| crystal | space group | case | functional | result | expt. |
|---|---|---|---|---|---|
| Cs3AlO3 | C2/m | - | DFT (r2SCAN) | V/N 22.8 A^3/atom | - |
| PtZn2 | Cmmm | - | r²SCAN+rVV10 | ΔH_f -0.47 eV/atom | - |
| (10-12)-oriented LaTiTaO6 surface | P-31m | - | DFT (r2SCAN) | valence band maximum below the vacuum level 6.81 eV | - |
| Ni2Th13O24 | P4/mmm | - | DFT (r2SCAN) | V/N 15.1 A^3/atom | - |
| (110)-oriented ZrNi4Sn surface | F-43m | - | DFT (r2SCAN) | surface formation energy 1.79 J m⁻² | - |
| ordered Mg0.25Cd0.75Se | P-43m | - | DFT (r2SCAN) | electronic dielectric permittivity ε_el (r2SCAN meta-GGA) 5.74 | - |
| ScV3O9 | C2/c | - | DFT (r2SCAN) | incompressibility 34 GPa | - |
| (0001)-oriented LiScRh4Ga2 surface | R-3m | - | DFT (r2SCAN) | surface formation energy 1.72 J m⁻² | - |
| BiNb3O10 | P-1 | - | DFT (r2SCAN) | magnetization M 0.00 μB per atom | - |
| Ba5Sc2NbO9Br2 | P4mm | - | r²SCAN+rVV10 | incompressibility 76 GPa | - |
| La4SnSb2 | I-42d | - | DFT (r2SCAN) | V/N 33.4 A^3/atom | - |
| Bi4AuTe3 | R-3m | - | r²SCAN+D4 | ρ 8.95 g/cm^3; E_hull (compound itself excluded from the hull) 48 meV/atom; N(E_F) 0.22 per eV per atom | - |
| La2N3H3 | P-1 | - | DFT (r2SCAN) | magnetization M 0.00 μB per atom | - |
| InNHBr | Pmn2_1 | - | HSE06+D3 | magnetization M 0.00 μB per atom | - |
| CsGa3Te4 | P2/m | - | r²SCAN+rVV10 | shear modulus G 8 GPa; tensile modulus 20 GPa | - |
| ErHfN2 | Fd-3m | - | DFT (r2SCAN) | incompressibility 234 GPa | - |
| CsZnAsO4 | P21/c | - | DFT (r2SCAN) | ΔH_f -1.73 eV/atom | - |
| Ba26YO26N | I4mm | - | r²SCAN0 | V/N 20.8 A^3/atom | - |
| (001)-oriented Ir9O surface | C2/m | slab: large | DFT (r2SCAN) | CO adsorption energy (r2SCAN) -1.82 eV | - |
| Co3BeAl2 | P4/mmm | - | DFT (r2SCAN) | incompressibility 204 GPa | - |
| Cs2UO4 | Pnma | - | hybrid DFT (HSE06) | theoretical VBM–CBM gap 3.91 eV | - |
| Al4SiC4 | I-42m | - | DFT (r2SCAN) | ρ 2.95 g/cm^3; E_hull (compound itself excluded from the hull) 184 meV/atom; E_coh 5.55 eV/atom | Al4SiC4 (hexagonal, P63mc): density = 3.03 g/cm³ |
| AgZnInTe3 | Cm | - | r²SCAN+rVV10 | V/N 31.7 A^3/atom | - |
| Ba2Pd3PtTl2In2 | P-4m2 | - | DFT (r2SCAN) | magnetization M 0.00 μB per atom | - |